Calculated properties

InTeS in #14
functional: a fit to the RPA's screening (on r2SCAN's bands)
range-separation parameter: 1.20 Å⁻¹

Rb₄OBr₂ in #139
functional: a fit to the RPA's screening (on r2SCAN's bands)
range-separation parameter: 1.18 Å⁻¹

LaAgZnAs₂ in #156
functional: a fit to the RPA's screening (on r2SCAN's bands)
range-separation parameter: 1.27 Å⁻¹

KGeON in #29
functional: a fit to the RPA's screening (on r2SCAN's bands)
range-separation parameter: 1.35 Å⁻¹